## CuAgK2F6 (Fm-3m)
HSE06 results
calculated least direct gap: 1.96 eV
density: 3.94 g/cm³

## CrAlNa2O4 (Pmc2_1)
PBE results
calculated least direct gap: 2.32 eV

## Fe2Mn3La3O12 (P1)
r2SCAN results
calculated least direct gap: 0.47 eV

## PdFeF5 (Pnna)
HSE06 results
calculated least direct gap: 3.97 eV

## Cs2TeO3 (P-3)
r²SCANh results
calculated least direct gap: 4.76 eV
density: 4.61 g/cm³
energy above competing phases: -117 meV/atom

## ordered K0.5Li0.5F (Pna2_1)
HSE06 results
calculated least direct gap: 8.68 eV

## Pb2SiO6Te (Pmc2_1)
HSE06 results
calculated least direct gap: 4.15 eV

## TaCl4 (C2/m)
HSE06 results
calculated least direct gap: 2.15 eV